Calculated properties

the gas-phase dissociative electron attachment e⁻ + GeMe2(tBu) → GeMe(tBu) + CH3⁻ was studied in B2GP-PLYP-D3(BJ)//ωB97X-D3(BJ) (remark: not checked against measurements), where its thermodynamic threshold (T = 0 K) equals 2.17 eV.
pyrrole adsorbed on Co(0001), with a full layer of H in fcc hollows (1.19 intact molecules per nm²) was studied in r²SCAN+rVV10, where its adsorbate net charge from Bader analysis equals 0.06 e, its adsorption-induced work function change equals -0.26 eV and its absolute Hirshfeld spin moment of the adsorbate equals 0.02 Bohr magnetons.
dissociative electron capture by gaseous InBr2I to give InBrI + Br⁻ was studied in PBE0-D3(BJ)//ωB97X-D3(BJ) (remark: not checked against measurements), where its thermodynamic threshold (T = 0 K) equals -0.17 eV.
The reaction In* + 3 F* + 3 SiBr4(g) → In vacancy + InBr3(g) + 3 SiFBr3(g) at a top In atom (originally bonded to 3 O and 3 F) on fluorinated bixbyite In2O3(111), with 3.4 F per nm² (1.78 nm² cell) was studied in rev-vdW-DF2//r²SCAN+rVV10 (remark: r2SCAN+rVV10 missed its lab check on which materials etch), where its overall reaction energy, normalized per atom removed equals 1.70 eV.
An iron interstitial (Fe_i) in diamond cubic Si was studied in DFT-HSE06, where its distance between Fe and its nearest neighbor Si in the +1 charge state equals 2.41 angstrom and its distance between Fe and its nearest neighbor Si in the 0 charge state equals 2.36 angstrom.
H_ad on free-standing ML 2H-WTe2 was studied in rev-vdW-DF2 (remark: the same atoms are lower as another defect; not checked against measurements), where its neutral defect formation energy referenced to H2 gas equals 1.68 eV.
Within ωB97X-D3(BJ), the gas-phase oxidative addition of SiH2Cl2 to Mo(CO)5 to form Mo(SiH2Cl)Cl(CO)5 is found to have an interatomic distance of the former Si–Cl bond in the product of 4.72 angstrom, a Mayer bond index for the cleaved Si-Cl bond in the product of 0.02, a Mo-Si distance in the product (new bond) of 2.56 angstrom, a Mayer bond order of the new Mo-Si bond in the product of 0.80, a Mo-Cl distance in the product (new bond) of 2.47 angstrom and a Mayer bond order of the new Mo-Cl bond in the product of 0.99.
Within transition-state theory on r²SCAN+rVV10, tricarbonyl(2,3-dimethylbutadiene)ruthenium adsorbed on a full inhibitor layer of 3-hexyne (bound by hexyne → C6H9* + ½ H2; 2.7 per nm²), less one molecule per cell, on bare Cu(111) (1.48 nm² cell) (remark: not checked against measurements; with estimated vibrations) is found to have an Arrhenius activation energy of molecular desorption at 250 °C of 0.77 eV, a log10 A (s⁻¹), molecular desorption, 250 °C of 18.4, a log10 of the rate coefficient for molecular desorption in s⁻¹ at 150 °C of 9.3, a log10 of the rate coefficient for molecular desorption in s⁻¹ at 250 °C of 11.0 and a log10 of the rate coefficient for molecular desorption in s⁻¹ at 350 °C of 12.2.
Within harmonic transition-state theory on r²SCAN+rVV10//rev-vdW-DF2, the reaction H2* → 2 H* on Mo(110) precovered with 10.7 H per nm² (1.12 nm² cell) (remark: the same calculation in rev-vdW-DF2 missed its lab check on clean surfaces' barriers) is found to have a base-10 logarithm of the per-site reverse rate constant in s⁻¹ at 300 °C and unit coverages of 3.3 and a log10 γ (reaction probability per gas-phase collision with the surface, no blocking by the layer, 300 °C) of -0.1.
a Si dangling bond (backed by two Ge and one O) near the interface of HfO2/SiO2 on Si0.75Ge0.25(001) strained to Si (0.4 Å into the Si0.75Ge0.25 from interface 4, the lower (001) face of Si0.75Ge0.25 against SiO2, total charge 0, reaction: among the atoms of Si• + H2S, a step that breaks Hf-S and forms Si-S and Hf-H) was studied in RPBE (remark: one path at one site in one model; not checked against measurements), where its energy of the reaction-path starting point relative to the neutral dangling bond and H2S at infinite separation equals 0.26 eV and its final-state energy relative to the isolated neutral dangling bond and gas-phase H2S equals 0.58 eV.
Within DFT-r2SCAN, an unsupported 0.21-nm-thick nanosheet with (110) faces, made of RuSi [Pm-3m, No. 221] (1-atom-thick layer) (remark: this method missed its lab check on elements' work functions; magnetic here, unlike the bulk, perhaps spuriously) is found to have an electron work function of 4.66 eV.
Within PBEsol on r²SCAN+rVV10 geometries, CaTiO3 with the perovskite structure ((111) film at 0% biaxial strain, space group Pnma, pseudocubic axes a ≤ b ≤ c) (remark: not checked against measurements; its symmetry isn't settled) is found to have a mean Z*_aa(Ca) of 2.41 e, a site-averaged b-axis Born effective charge of calcium of 2.45 e, a mean Ca Born charge Z* parallel to the c axis of 2.45 e, a mean Z*_aa(Ti) of 7.04 e, a site-averaged b-axis Born effective charge of titanium of 6.97 e and a mean Ti Born charge Z* parallel to the c axis of 6.97 e.
substitutional Si on Sc sites at the Al3Sc(111)/TiN(111) interface (N-terminated TiN) (solute coverage 1 atom per 0.87 nm², 1:4 coincidence cell, 0° rotation, TiN strained -3.4% and -3.4%) was studied in DFT-r2SCAN (remark: not checked against measurements; an idealized interface, with no sites tried inside the TiN), where its min E_seg vs. substitutional solute in bulk Al3Sc (E_seg < 0: segregation favored) equals -0.79 eV.
Within detailed balance with unit sticking on rev-vdW-DF2, AlH3* on Ni(111) (remark: this method missed its lab check on binding energies) is found to have a lg(k_des/s⁻¹) at T = 200 °C of -9.8, a lg(k_des/s⁻¹) at T = 300 °C of -5.3 and a lg(k_des/s⁻¹) at T = 400 °C of -2.1.
the gas-phase dissociative ionization e⁻ + InH2(SiMe3) → InH(SiMe3) + H⁺ + 2 e⁻ was studied in ωB97M-V//ωB97X-D3(BJ) (remark: not checked against measurements), where its thermodynamic threshold (T = 0 K) equals 16.45 eV.
Within one-shot HSE06 on r²SCAN+rVV10 orbitals and geometries, an m-HfO2 (111) slab in vacuum (P21/c, 3 cation layers) (O → 2 F substitution, 4 per 49 Å² on each side) (remark: not checked against measurements; the k-mesh can miss a band edge) is found to have an ionization energy averaged over both surfaces of 10.69 eV, an average electron affinity (EA) of the top and bottom surfaces of 4.41 eV and a calculated E_g (counting any surface states) of 6.3 eV.
Within HSE06 ΔSCF on r²SCAN+rVV10 geometries, a Cl atom (in Cl3GeH2HfO3; bonded to Hf; accepting an H bond from O; one of 3 alike) of the adsorbed product of the step Ge-O-H* + HfCl4 → Ge-O-HfCl3* + HCl (earlier: GeCl4 binds at O-H and loses Cl as HCl, then H2O replaces the grafted group's Cl with OH, releasing HCl (three times)) on α-cristobalite SiO2(101) with 4.9 single silanols per nm² (coverage 0.61 per nm²) (remark: its lab check passed, but had no case like this; the product may have lower forms) is found to have an E_B(Cl 2p3/2) (adsorbate-free surface E_vac = 0, calibrated to one experimental line) of 204.57 eV.
the dissociation of adsorbed CH2NH2 into adsorbed CHNH2 and H on the Al/Co-terminated CoAl(110) surface was studied in optB88-vdW//rev-vdW-DF2 (remark: not checked against measurements), where its reaction energy at infinite separation of the adsorbed species equals -0.25 eV.
Within DFT-r2SCAN, an O atom (bonded to 2 Ga and 1 Zn; 3.04 Å from the defect) at interstitial H (charge -1; as H on metal; nearest metals Ga at 1.6 Å, Zn at 1.8 Å, Ga at 2.9 Å, Ga at 3.2 Å and Zn at 3.2 Å) in amorphous gallium-zinc oxide (2:1 Ga:Zn) (remark: such values missed their lab check; a learned potential made the glass; usually not the lowest form at this charge; includes a lasting rearrangement of the glass) is found to have an oxygen-17 quadrupolar coupling C_Q of 4.98 MHz and a quadrupolar asymmetry parameter η_Q of 0.60.
polar orthorhombic (Pca21) ZrO2 with Gd on 6.25% of the cation sites and compensating vacancies on 1.56% of the O sites (clamped to the polar phase's (001) plane at +3% biaxial strain, in its own lowest orientation, one quasi-random Zr30Gd2O63 cell) was studied in r²SCAN+rVV10, where its mean Bader net atomic charge on gadolinium equals 2.22 e, its mean Bader net atomic charge on zirconium equals 2.68 e and its mean Bader net atomic charge on oxygen equals -1.35 e.
Within DFT-r2SCAN, wurtzite AlN with Zn on 25% of the cation sites and Zr on 25% of the cation sites (stress-free, one quasi-random Al24Zn12Zr12N48 cell) (remark: not checked against measurements) is found to have an a of 3.292 angstrom and a cell length c of 5.080 angstrom.
Within LAK on r²SCAN geometries, an O atom (bonded to 2 In, 1 Ga and 1 Zn; 3.39 Å from the defect) at interstitial H (charge -1; as a hydroxyl; nearest metals Zn at 2.6 Å, Ga at 2.7 Å, In at 2.7 Å, Zn at 2.8 Å and Ga at 2.8 Å) in InGaZnO4 in the amorphous state (remark: such values missed their lab check; a learned potential made the glass; metals trap two of the electrons, and in HSE06 such forms are almost never as stable as charge +1) is found to have an oxygen-17 quadrupolar coupling C_Q of -2.57 MHz.
the reaction Ti(CH3CH(CH3)O)4* → Ti(CH3CH(CH3)O)3* + CH3CH(CH3)O* on Si-terminated C49-TiSi2(021) (axes a < c < b) was studied in rev-vdW-DF2 (remark: this method missed its lab check), where its activation energy from the adsorbed reactant equals 0.31 eV and its E_TS relative to the gas-phase reactant equals -1.53 eV.
Within r²SCAN+rVV10, the reaction Y-O + H2O → Y-OH + H-O of one molecule with one Y-O bond in amorphous Y2O3 (at one 2.49 Å bond picked as typical, with the attacked Y bonded to 5 O, and the leaving O to 4 Y at angles of 102°, 114° and 115° to the bond, in the product) (remark: a learned potential made the glass; other bonds change too; the molecule falls apart with no barrier; the attacked bond doesn't fully break) is found to have a distance between the attacked Y and the leaving O of 2.96 angstrom, a distance between the attacked Y and the O of the molecule of 2.49 angstrom, a separation between the incoming molecule's O and the transferred H of 1.53 angstrom and a d(O_leaving–H_transferred) of 0.99 angstrom.
the gas-phase dissociative ionization e⁻ + TaEtCl2 → TaCl2 + C2H5⁺ + 2 e⁻ was studied in r²SCAN-D4//ωB97X-D3(BJ) (remark: not checked against measurements; a ground state's spin is unsure), where its thermodynamic threshold (T = 0 K) equals 11.03 eV.
hydrogen interstitial (H_i) in amorphous Ga-Zn oxide with Ga:Zn = 1:1 (q = -1, O–H group with O–Zn = 2.03, 2.04, 2.27 Å and H···O = 2.33 Å to the next O) was studied in DFT-r2SCAN (remark: a learned potential made the glass; this method's wavenumbers just missed their lab check), where its ν_O-H (harmonic) equals 3687 cm⁻¹, its O-H bond length equals 0.968 angstrom and its q_Bader(H) equals 0.56 e.
Within transition-state theory on HSE06-D3(BJ)//r²SCAN+rVV10, the reaction O-H* + ZrCl4 → O-ZrCl3* + HCl (first ligand exchange) on germanium (100)-(2×1) surface passivated with one OH and one H per dimer, OH groups in a line on one side of the dimer row (surface cell area 1.28 nm²) (remark: r2SCAN+rVV10 missed its lab check on barriers) is found to have a log10 k (s⁻¹) for barrier crossing from the adsorbed state, 100 °C of 2.3, a log10 k (s⁻¹) for barrier crossing from the adsorbed state, 200 °C of 4.6, a log10 k (s⁻¹) for barrier crossing from the adsorbed state, 300 °C of 6.0 and a log10 k (s⁻¹) for barrier crossing from the adsorbed state, 400 °C of 7.1.
Within rev-vdW-DF2, the dissociation of adsorbed CO2 into adsorbed CO and O on the Al/Rh-terminated RhAl(110) surface (remark: this method missed its lab check) is found to have an activation energy from the adsorbed reactant of 0.40 eV and an E_TS relative to the gas-phase reactant of -0.09 eV.
Al interstitial in a-InGaZnO4 (q = +3, cell-to-cell mean) was studied in DFT-r2SCAN (remark: a learned potential made the glass), where its Bader charge on the aluminum (Al) atom before migration equals 2.58 e, its net spin moment at the start of migration equals 0 Bohr magnetons, its distance between Al and the closest neighboring atom in the initial configuration for migration equals 1.76 angstrom and its lattice strain energy of the amorphous network before the migration jump equals 5.67 eV.
Within RPBE//r²SCAN+rVV10, the reaction OH(surface) + HF(g) → F(surface) + H2O(g) on hydroxylated β-Ga2O3(010) (initially 5.8 terminal and 5.8 bridging OH/nm²) with 11.6 OH/nm² replaced by F (surface unit cell of 1.37 nm²) (remark: not checked against measurements; a rebuilt layer, which a real surface needn't reach) is found to have a cumulative average reaction energy up to this coverage, starting from zero of -0.20 eV and a coverage-averaged reaction energy, 8.7 nm⁻² → this coverage of 0.11 eV.
Within r²SCAN+rVV10, GaEt3 adsorbed on fluorinated wurtzite ZnO(10-10), with 11.9 F per nm² (0.75 intact molecules per nm²) (remark: partly dissociated, with a bond stretched by over 18%; the surface is metastable, as it has a lower form; at best metastable, as a reacted form is lower in r2SCAN+rVV10; a bond of the surface opens) is found to have a shortest interfacial C-Zn bond, adsorbate C to substrate Zn of 2.00 angstrom, a shortest interfacial Ga-F bond, adsorbate Ga to substrate F of 1.98 angstrom and a largest change in Ga-C bond length on adsorption of 0.474 angstrom.
the RhCl2 + CH3Cl abstraction channel of the gas-phase RhCl3 + CH3 reaction was studied in CCSD(T)//ωB97X-D3(BJ) (remark: the same calculation in ωB97M-V missed its lab check on activation energies; a ground state's spin is unsure; its basis overbinds saddles with such heavy atoms, so the barrier is probably too low), where its transition-state enthalpy at 298 K (relative to the separated reactants, doublet path, step 1 of 2) equals -78.8 kJ/mol.